DFT results

fcc Cu Σ7(111) twist GB with a solute Si atom, substituting for Cu 1.0 Å from the boundary plane, one solute atom per 1.16 nm² by r²SCAN (remark: this method missed its lab check) → segregation energy from a substitutional site in bulk Cu (negative if bound) -0.12 eV